[r²SCAN] Al substituting for Ni at the coincidence interface of Si-terminated NiSi2(111) with Ta-terminated WC-type TaN(0001), one solute atom per 0.88 nm², matched at 7:12 surface cells, rotated by 10.9°, TaN strained by -1% and -1% (remark: not checked against measurements; an idealized interface, with no sites tried inside the TaN; the host has moments that may be an artifact; the conductor would break within itself first): ΔE_FS of a substitutional solute, bulk NiSi2 site to NiSi2 fracture surface (negative if bound) = -0.87 eV